| Formula | Space group | System | Functional | Remark | Result |
|---|---|---|---|---|---|
| Na₇Ag₅Sb₄O₁₆ | P2 | - | r²SCAN | doubtful: the cell and its end members may not have kept one structure | energy of mixing from Ag3SbO4 and Na3SbO4 in the P4122 structure -11.44 meV/atom |
| LiAgAl₂Se₄ | I4̄ | neutral Ag_{Al} (site 1 of 2), 32-atom cell | GGA-PBEsol | doubtful: the moment doesn't fit the electron count, so bands are partly filled on this k-mesh | net spin moment of the cell 1.323 μB; largest spin moment on one atom 0.163 μB |
| LaTaGe | P4/nmm | (100) surface, 10.1 Å film | GGA-PBEsol | - | density of states within about 0.2 eV of the Fermi level 1.038 states/eV per atom |
| Mg₂Ir₃Sb | - | thin (101̄0)-oriented layer, about 8 Å thick (on the ordered crystal's own axes) | optB88-vdW | - | work function 4.4 eV |